Simulation summary

## Pb2CuO2F2 [Fmmm]
SevenNet-l3i5 (machine-learned potential) results
volume: 16 Å³ per atom

## ZrAgIn2 [P4/mmm]
r2SCAN meta-GGA results
density of states within about 0.4 eV of the Fermi level: 0.365 states/eV per atom